First-principles data

- monoclinic Ba₂MgPt₂Sn₃ (Cm): r²SCAN bulk modulus 54 GPa
- monoclinic GaMgTe₃ (P2₁/m): r²SCAN+rVV10 interband ε2 at 3 eV 4.6, interband ε2 at 5 eV 12
- monoclinic Cr₅S₈ (C2/m): r²SCAN formation energy per atom -1.0 eV atom⁻¹
- tetragonal Nb₂Pd₉Zr (I4/mmm): r²SCAN electronic DOS at the Fermi energy 0.36 per eV per atom
- Fe6Pd12Au (R-3), 57Fe Mössbauer spectrum: r²SCAN isomeric shift of Fe referred to alpha iron 0.20 mm/s, Mössbauer quadrupole splitting of iron -0.28 mm/s, Vzz at the Fe nucleus -1.60 ×10²¹ V/m², η of the EFG at Fe 0.65, local spin moment inside the Fe sphere 3.39 μB
- AgTiPS5 (P-1): r²SCAN+rVV10 elastic stiffness constant C11 85.3 GPa, elastic stiffness constant C12 9.0 GPa, elastic stiffness constant C13 12.7 GPa, elastic stiffness constant C22 22.4 GPa, elastic stiffness constant C23 14.2 GPa, elastic stiffness constant C33 37.1 GPa
- tetragonal ScSe₄Y₄ (I4/m): r²SCAN mean atoms-in-molecules (AIM) charge on Y 1.46 e, mean atoms-in-molecules (AIM) charge on Sc 0.99 e, mean atoms-in-molecules (AIM) charge on Se -1.71 e
- Hf3ZrSb2As2 (P3m1): r²SCAN elastic stiffness constant C11 170 GPa, elastic stiffness constant C12 81.9 GPa, elastic stiffness constant C13 94.6 GPa, elastic stiffness constant C33 192 GPa, elastic stiffness constant C44 111 GPa, elastic stiffness constant C14 0.7 GPa
- monoclinic Ge₁₃PSi₁₈ (Pm): r²SCAN electronic DOS at the Fermi energy 0.092 per eV per atom
- orthorhombic Ge₄HfTi (Amm2): r²SCAN CIE L* 79, CIE 1976 a* coordinate 2, CIE b* 0.00, C* 2
- monoclinic BiPt₂ (C2/m): r²SCAN bulk modulus 77 GPa
- orthorhombic Ga₅Rh₆Ta (Cmmm): r²SCAN formation energy per atom -0.7 eV atom⁻¹
- orthorhombic IrNi₂Zr (Pmmn): r²SCAN mean atoms-in-molecules (AIM) charge on Zr 1.71 e, mean atoms-in-molecules (AIM) charge on Ni -0.26 e, mean atoms-in-molecules (AIM) charge on Ir -1.20 e
- tetragonal Ag₄Sc₃ (I4/mmm): r²SCAN modulus of rigidity 40.9 GPa, Young's modulus 106 GPa, Poisson coefficient 0.30, density ρ 6.89 g cm⁻³, B 87.7 GPa, elastic anisotropy (universal index) 1.4
- orthorhombic Ga₂NdNi (Cmmm): r²SCAN modulus of rigidity 54.9 GPa, Young's modulus 139 GPa, Poisson coefficient 0.26, density ρ 7.53 g cm⁻³, B 97.4 GPa, elastic anisotropy (universal index) 0.23
- rhombohedral GeHf₂Sb (R3m): r²SCAN mean ε2 over 800–2500 nm (interband only, no Drude term) 16
- monoclinic Ag₆O₇Si₂ (P2/c): r²SCAN electron density-of-states effective mass 0.56 m₀, conduction-band effective DOS at 300 K 1e+19 cm⁻³, E_CB2 − E_CB1 1.34 eV, hole effective mass 4.7 m₀, mdh* 6.3 m₀, effective DOS Nv (T = 300 K) 4e+20 cm⁻³
- orthorhombic Al₁₀Ir₂Sr (Cmcm): r²SCAN Vzz at the Sr nucleus -0.80 ×10²¹ V/m², η of the EFG at Sr 0.99, magnitude of the Sr quadrupole coupling constant 5.91 MHz, highest Sr NQR frequency 0.902 MHz
- tetragonal BaCaMgSn₂ (I4̄m2): r²SCAN worst-axis ρ0λ 122 ×10⁻¹⁶ Ω m²
- hexagonal InPd₂Sr (P6₃/mmc): r²SCAN elastic stiffness constant C11 122 GPa, elastic stiffness constant C12 57.6 GPa, elastic stiffness constant C13 20.8 GPa, elastic stiffness constant C33 55.4 GPa, elastic stiffness constant C44 17.9 GPa
- hexagonal Ni₂SiSr (P6₃/mmc): r²SCAN Drude plasma energy ħΩ_p 5.41 eV, root mean square (RMS) electron velocity on the Fermi surface 6.10 ×10⁵ m/s, interconnect figure of merit ρλ 10.7 ×10⁻¹⁶ Ω m², minimum unscreened plasma frequency 1.49 eV, maximum Drude plasma frequency 6.54 eV, ρ0λ along the best axis 7.40 ×10⁻¹⁶ Ω m²
- orthorhombic Ga₁₄MgZn (Cmmm): r²SCAN formation energy per atom 0.1 eV atom⁻¹
- tetragonal AgPt₃Zr₈ (P4/mmm): r²SCAN worst-axis ρ0λ 33.8 ×10⁻¹⁶ Ω m²
- triclinic C₁₈H₄₂N₄O₄ (P1̄): r²SCAN+rVV10 energy spacing of the two uppermost valence bands 0.05 eV
- cubic Al₂Rh (Fd3̄m): r²SCAN mean atoms-in-molecules (AIM) charge on Rh -3.56 e, mean atoms-in-molecules (AIM) charge on Al 1.78 e
- orthorhombic BaSrZn₁₀ (Pmmm): r²SCAN optical dielectric constant (real part, 633 nm) -5.1, imaginary part of the relative permittivity at 633 nm 28
- orthorhombic BaFP (Cmcm): r²SCAN formation energy per atom -2.6 eV atom⁻¹
- tetragonal AuCuSe₄Tl₂ (I4̄): r²SCAN+rVV10 Vzz at the Cu nucleus 0.45 ×10²¹ V/m², η of the EFG at Cu 0.00, magnitude of the Cu quadrupole coupling constant 2.39 MHz, highest Cu NQR frequency 1.20 MHz, Vzz at the Se nucleus -13.9 ×10²¹ V/m², η of the EFG at Se 0.61
- K2LiSrBr5 (Cmc21): r²SCAN+rVV10 shifted to the HSE06 gap static refractive index n(0) 1.70, high-frequency relative permittivity 2.90, n(589 nm) 1.73, long-wavelength refractive-index anisotropy 0.012, birefringence (λ = 589 nm) 0.013, Abbe number 37
- monoclinic AgSiSr₂ (P2₁/m): r²SCAN Sr 4d projected DOS at the Fermi level (states/eV per Sr atom) 0.55, Ag 4d projected DOS at the Fermi level (states/eV per Ag atom) 0.048, Si 3p projected DOS at the Fermi level (states/eV per Si atom) 0.75
- orthorhombic Bi₂K₂Pd (Cmcm): r²SCAN+rVV10 mean Bader atomic volume of potassium 23.5 Å³, mean Bader atomic volume of palladium 24.9 Å³, mean Bader atomic volume of bismuth 47.4 Å³
- Sc2PdGa (P4/mmm): r²SCAN Vzz at the Sc nucleus -1.31 ×10²¹ V/m², η of the EFG at Sc 0.90, magnitude of the Sc quadrupole coupling constant 6.98 MHz, highest Sc NQR frequency 1.36 MHz, Vzz at the Pd nucleus 2.59 ×10²¹ V/m², η of the EFG at Pd 0.00